Calculated properties

Within r²SCAN, against HSE06's band edges, Rh on Ti's site in β-Al2TiO5 in Cmcm is found to have a donor energy level below the bottom of the conduction band of 3.30 eV, an acceptor CTL w.r.t. VBM of 2.84 eV and an ionisation energy of the defect's deepest level with respect to the closer band edge of 1.91 eV.
Within B3LYP, Ag16Al8B8TeS31 in P1 is found to have a cell volume per atom of 19.8 Å³ per atom.
Within r²SCAN, Be3ZnTe4 in I-42m, #121 is found to have a shear modulus of elasticity of 37 GPa and a Young's modulus of 91 GPa.
Within HSE06, RbAu3Se2 in P-3m1 is found to have a calculated smallest direct gap of 2.54 eV and a calculated band gap in the presence of spin-orbit coupling of 1.72 eV.
Within r²SCAN, NaCl-type MgC is found to have a heat of formation of 1.27 eV atom⁻¹.
In3Hg2Ag3Te8 in P-4, #81 was studied in HSE06, where its calculated smallest direct gap equals 0.69 eV.
Within r²SCAN, Ti4ScN5 (010) in Immm, #71 is found to have a r2SCAN E_ads(H2O, molecular) of -0.63 eV.
Fe2P-type Pd2Ge was studied in r²SCAN, where its shear modulus of elasticity equals 44 GPa and its Young's modulus equals 121 GPa.